First-principles data

SevenNet-0 (machine-learned potential) gives a neutral nitrogen vacancy defect (next to 4 In and 2 Sc) in Sc₂InN₃ (scandium indium nitride) (P4/mmm, No. 123) (48-atom cell, from the pure elements) an energy of formation of 2.0 eV.

r²SCAN predicts that LaW₈C₉ (lanthanum tungsten carbide) (R3m, No. 160) (far pair) (remark: doubtful) has a pair interaction energy (negative = attractive) of -0.935 eV.

PBEsol gives the (110) surface of YSc2In2N5 (I4/mmm) (9.3 Å film) an ionization potential (IP) of 3.8 eV.

r2SCAN+D3(BJ)-ATM gives a substitutional tungsten impurity at the scandium site in Sr-Sc-Pt-In compound SrScPt₂In (I-4m2, No. 119) (1 in 5) a ΔE_sub of 3.4 eV.